{"compound": "a-GaZnO (Ga:Zn = 1:5)", "system": "Zn atom (bonded to 4 O at 1.96 to 2.12 Å) (the lower in coupling of 2 such), pristine, quenched model 4", "method": "r²SCAN with semicore states", "remark": "such values missed their lab check; a learned potential made the glass", "nuclear quadrupole coupling constant C_Q of ⁶⁷Zn [MHz]": 23.6}
{"compound": "amorphous 2:1:3 indium-gallium-zinc oxide", "system": "Zn atom (with a share of the trapped electrons; neighbours O at 1.98, 2.02 and 2.11 Å; nearest metal In at 2.62 Å; 1.27 Å from the defect) at an O vacancy (charge 0; the missing O was bonded to 2 In and 1 Zn; nearest metals Zn at 1.3 Å, In at 2.1 Å, In at 2.2 Å, Ga at 2.9 Å and Ga at 3.0 Å)", "method": "LAK on r²SCAN geometries", "remark": "such values missed their lab check; a learned potential made the glass", "nuclear quadrupole coupling constant C_Q of ⁶⁷Zn [MHz]": 20.3, "ηQ": 0.73}
{"compound": "a-InZnO (In:Zn = 1:3)", "system": "Zn atom (bonded to 4 O; 3.74 Å from the defect) at interstitial H (charge +1; as a hydroxyl; nearest metals Zn at 2.3 Å, Zn at 2.5 Å, Zn at 2.5 Å, Zn at 2.5 Å and In at 2.6 Å)", "method": "DFT (r2SCAN)", "remark": "such values missed their lab check; a learned potential made the glass", "nuclear quadrupole coupling constant C_Q of ⁶⁷Zn [MHz]": 13.5, "ηQ": 0.82}
{"compound": "amorphous In-Ga-Zn oxide (In:Ga:Zn = 1:3:2)", "system": "Zn atom (bonded to 5 O; to 4 O without the defect; 3.65 Å from the defect) at interstitial H (charge -1; as a hydroxyl; nearest metals Ga at 2.3 Å, Zn at 2.4 Å, Zn at 2.7 Å, In at 2.8 Å and Ga at 2.8 Å)", "method": "LAK on r²SCAN geometries", "remark": "such values missed their lab check; a learned potential made the glass; metals trap two of the electrons, and in HSE06 such forms are almost never as stable as charge +1; includes a lasting rearrangement of the glass", "nuclear quadrupole coupling constant C_Q of ⁶⁷Zn [MHz]": -26.2}
{"compound": "a-InZnO (In:Zn = 1:2)", "system": "Zn atom (bonded to 4 O at 1.96 to 2.05 Å), pristine, quenched model 4", "method": "r²SCAN with semicore states", "remark": "such values missed their lab check; a learned potential made the glass", "nuclear quadrupole coupling constant C_Q of ⁶⁷Zn [MHz]": 18.1}
{"compound": "a-InZnO (In:Zn = 1:5)", "system": "Zn atom (bonded to 4 O; to 5 O without the defect; 2.35 Å from the defect) at an O vacancy with one H 2.6 Å away (charge +1; as H on metal; the missing O was bonded to 1 In and 3 Zn; the metals nearest to the vacant site are Zn at 2.4 Å, Zn at 2.6 Å, Zn at 2.7 Å, In at 2.9 Å and Zn at 3.1 Å)", "method": "HSE06 on r²SCAN geometries", "remark": "such values missed their lab check; a learned potential made the glass; includes a lasting rearrangement of the glass; the sign means little, as η is near 1", "nuclear quadrupole coupling constant C_Q of ⁶⁷Zn [MHz]": 19.2}
{"compound": "a-GaZnO (Ga:Zn = 2:1)", "system": "Zn atom (bonded to 4 O; 3.97 Å from the defect) at an O vacancy holding one H (charge +1; as H on metal; the missing O was bonded to 2 Ga and 1 Zn; nearest metals Ga at 1.7 Å, Zn at 2.0 Å, Ga at 2.5 Å, Zn at 2.9 Å and Ga at 3.1 Å)", "method": "DFT (r2SCAN)", "remark": "such values missed their lab check; a learned potential made the glass; includes a lasting rearrangement of the glass; the sign means little, as η is near 1", "nuclear quadrupole coupling constant C_Q of ⁶⁷Zn [MHz]": -20.3, "ηQ": 0.90}
{"compound": "amorphous Ga-Zn oxide (Ga:Zn = 1:2)", "system": "Zn atom (with a share of the trapped electrons; neighbours O at 1.91, 2.05 and 2.31 Å; nearest metal Zn at 2.34 Å; 4.9 Å from the defect) at interstitial H (charge -1; as a hydroxyl; nearest metals Zn at 2.4 Å, Zn at 2.4 Å, Zn at 2.4 Å, Zn at 2.7 Å and Ga at 2.9 Å)", "method": "LAK on r²SCAN geometries", "remark": "such values missed their lab check; a learned potential made the glass; it may ionize in a larger cell; metals trap two of the electrons, and in HSE06 such forms are almost never as stable as charge +1; includes a lasting rearrangement of the glass; the sign means little, as η is near 1", "nuclear quadrupole coupling constant C_Q of ⁶⁷Zn [MHz]": -29.8, "ηQ": 0.95}